| formula | space group | method | remark | electron effective mass m* [m0] |
|---|---|---|---|---|
| CsLi₂AsI₆ | R3̄ | HSE06 | doubtful | 1.34 |